DFT results

Q: What does HSE06 give for CsNaAl2Br8 (R-3)?
A: The computed minimum vertical gap between the valence and conduction bands is 5.66 eV, the computed E_gap with SO coupling is 5.52 eV and the computed spin-orbit-corrected direct band-gap energy is 5.52 eV.

Q: What does r²SCAN+rVV10 give for monoclinic Sr3Mg2Bi4 (C2/m)?
A: The second-order elastic constant C11 is 59.2 GPa, the second-order elastic constant C12 is 20.1 GPa, the second-order elastic constant C13 is 16.6 GPa, the second-order elastic constant C22 is 62.7 GPa, the second-order elastic constant C23 is 30.8 GPa and the second-order elastic constant C33 is 55.7 GPa.

Task: estimate the r2SCAN result for triclinic Ca2C2I (P-1).
Answer: interband imaginary permittivity ε″ at 3 eV 2.0 and interband imaginary permittivity ε″ at 5 eV 1.7

Q: What does r2SCAN give for Hf4Ru2In5 (P2/m)?
A: The density of states at the Fermi energy is 0.52 per eV per atom.

Task: estimate the r²SCAN+rVV10 result for monoclinic C4H16B10 (C2/c).
Answer: electron effective mass 1.40 m_0

Task: estimate the r²SCAN+rVV10 result for CH4O2N2 (P212121).
Answer: formation energy per atom -0.63 eV per atom

Task: estimate the r²SCAN+rVV10 result for monoclinic Sb4O6I (C2/m).
Answer: density of states at the Fermi energy 0.25 per eV per atom

Task: estimate the r²SCAN+rVV10 result for tetragonal V2S (P4/nmm).
Answer: wavelength of the dip in R(λ) 430 nm and R at the reflectance dip 46 %

Task: estimate the r²SCAN+rVV10 shifted to the HSE06 gap result for monoclinic C21H15F2NO (P21).
Answer: n∞ 1.83, high-frequency relative permittivity 3.36, real refractive index (589 nm) 1.90, long-wavelength Δn 0.290, birefringence (λ = 589 nm) 0.353 and V-number 15

Task: estimate the r2SCAN result for cubic Pu3Pb (Pm-3m).
Answer: absolute value of the spin moment μS at the Pu site (SOC included) 5.39 μ_B, absolute value of the spin moment μS at the Pb site (SOC included) 0.22 μ_B and total spin mag. moment incl. SO coupling 17.64 μB per formula unit

Q: What does r²SCAN+rVV10 give for C9H14N3O10S3Sm (P-1) (remark: 4f levels left out)?
A: The energy above the hull (EAH) is 144 meV/atom and the calculated density is 2.32 g/cc.

Task: estimate the r2SCAN result for trigonal Cs3KZn2H8 (P-3m1).
Answer: energy spacing of the two uppermost valence bands 0.32 eV